Compound, Space group, System, Theory, Remark, Result, observed
cotunnite-type calcium difluoride, -, "(001) slab, film 13.9 angstroms in thickness", LDA, doubtful: it includes the strain energy of another functional's geometry, surface energy 0.70 J/m², CaF2 (Fm-3m): surface energy 0.45 J/m² (experimental)
GaAl2As3, -, "(100) film, about 8 Å thick ({110} on the underlying cubic axes), with Sb for the outermost As", revPBE, -, E_vac − E_VBM 4.56 eV, -
Sb4Se3Te3, P-1, "sheet, 1 layer", PBE+D3(BJ), -, ⟨dNN⟩ 2.871 Å; thickness between the outermost atoms 7.602 Å; unit cell dimension a 4.120 Å; cell parameter along the b axis 7.092 Å, -
Co4Pd3, C2/m, -, PBEsol, -, unit cell dimension a 11.01 Å; cell parameter along the b axis 2.627 Å; cell parameter along the c axis 6.366 Å; conventional unit cell angle β 109.2 degrees, -
cubic Laves phase ZrMo₂, -, "substitutional Hf impurity at the Zr site, 1-in-8 replacement", PBEsol, -, DOS near EF (about ±0.4 eV) 0.620 states/eV per atom, -
zinc-blende Si₀.₅Ge₀.₅, -, "neutral Ge antisite on the Si site, 32-atom supercell", r2SCAN, -, mean outward displacement of first-shell atoms from the defect site 0.040 Å; maximum atomic displacement in the host lattice 0.040 Å, -
gallium monosulfide, -, "free-standing 2D crystal, +1.2% in-plane biaxial strain", TPSS, -, conduction band minimum below the vacuum level 4.04 eV, -
Al2InGaP4, Pm, -, r2SCAN, -, "speed of sound (shear waves, polycrystal) 3.657 km s⁻¹; elastic Debye temperature θD 434.2 K", -